Calculated properties

formula  space group  case  theory  remark  result
zincblende Ge₀.₅Si₀.₅  F4̄3m, no. 216  sodium at the silicon position  r2SCAN  -  unpaired-electron count n_unp at a net charge of 0 1; unpaired-electron count n_unp at a net charge of -2 1; Na local moment for q = 0 (PAW sphere) 0.01 Bohr magnetons; Na local moment for q = -2 (PAW sphere) 0.01 Bohr magnetons
wurtzite aluminum nitride  P6₃mc, no. 186  carbon in an interstitial position  r2SCAN  the spin is unsure; a lower state may be missing  unpaired-electron count n_unp at a net charge of +4 0.0; unpaired-electron count n_unp at a net charge of +2 0.0; unpaired-electron count n_unp at a net charge of +1 1; unpaired-electron count n_unp at a net charge of 0 2; unpaired-electron count n_unp at a net charge of -1 1; unpaired-electron count n_unp at a net charge of -2 0.0
hexagonal gallium(III) nitride  -  calcium at the gallium position  r2SCAN  -  unpaired-electron count n_unp at a net charge of 0 1; unpaired-electron count n_unp at a net charge of -1 0.0
cubic diamond (carbon)  -  substitutional silver atom  r2SCAN  the spin is unsure  unpaired-electron count n_unp at a net charge of +2 1; unpaired-electron count n_unp at a net charge of 0 3; unpaired-electron count n_unp at a net charge of -1 2; unpaired-electron count n_unp at a net charge of -2 1; Ag local moment for q = +2 (PAW sphere) 0.21 Bohr magnetons; Ag local moment for q = 0 (PAW sphere) 0.68 Bohr magnetons